First-principles data

formula & symmetry & method & computed smallest direct gap [eV] \\
\hline
Cs2SnPbCl6 & P4/mmm, #123 & optB88-vdW & 1.345 \\